Simulation summary

Crystal & Case & Method & Mean Zr bond length inside a domain [Å] & ⟨d(Zr)⟩ at the DW [Å] \\
\hline
180° domain wall on (100) in polar orthorhombic (Pca21) ZrO2 & with the tetragonal pattern kept and the polar layers shifted by half a cell, strained across the polar axis by 0% along a and -1.5% along b & r2SCAN+rVV10 & 2.154 & 2.163 \\